{"compound": "the fcc Ir(111) / about 10 Å of melt-quenched W2N / fcc Ir(111) junction", "system": "the lowest in energy of 3 small samples, listed from the bottom up, close-packed rows parallel, the two leads aligned", "method": "DFT (r2SCAN)", "remark": "a learned potential made the glass", "average QTAIM (Bader) charge of the interlayer W atoms [e]": 0.96, "average QTAIM (Bader) charge of the interlayer N atoms [e]": -1.51}
{"compound": "the gas-phase dissociative ionization e⁻ + SiFClBrI → SiClBrI + F⁺ + 2 e⁻", "method": "CCSD(T)//ωB97X-D3(BJ)", "remark": "not checked against measurements", "thermodynamic threshold (T = 0 K) [eV]": 23.75}
{"compound": "AlMeCl2 adsorbed on bare Si(100), with buckled dimers (p(2×2))", "system": "coverage 0.85 per nm², reacted: split into AlCl2 (on Si) and CH3 (on Si), 1 Al-C bond opened", "method": "RPBE-D3//r2SCAN+rVV10", "remark": "the same calculation in r2SCAN+rVV10 missed its lab check; counts from the monomer, though the vapour can be largely dimers; other products may be lower", "reactive chemisorption energy, gas-phase reference (negative = exothermic) [eV]": -2.23}
{"compound": "amorphous InGaZnO₄ with a low mass density of 4.75 g cm⁻³", "system": "O atom (bonded to 1 In, 1 Ga and 2 Zn; 2.70 Å from the defect) at interstitial H (charge -1; as H on metal; nearest metals Zn at 1.6 Å, In at 2.1 Å, Zn at 2.1 Å, Ga at 3.0 Å and In at 3.2 Å)", "method": "LAK on r2SCAN geometries", "remark": "such values missed their lab check; a learned potential made the glass; usually not the lowest form at this charge", "C_Q(¹⁷O) [MHz]": 2.71}